DFT results

- amorphous InGaZnO<sub>4</sub> (a-InGaZnO<sub>4</sub>), Zn atom (with a share of the trapped electrons; neighbours O at 1.98, 2.01 and 2.04 Å; nearest metal Ga at 2.82 Å; 1.65 Å from the defect) at an O vacancy (charge 0; the missing O was bonded to 2 Ga and 1 Zn; nearest metals Ga at 1.6 Å, Zn at 1.6 Å, Ga at 1.7 Å, Zn at 3.1 Å and In at 3.3 Å): r²SCAN (remark: a learned potential made the glass) increase in s-electron count within the atomic sphere relative to the same atom without the defect 0.03